First-principles data

Crystal; Space group; Theory; Convex hull distance ΔE_hull [meV atom⁻¹]; Density [g/cm³]
Zn2Ni3O8; C2/m; r²SCAN+U; 81; 5.73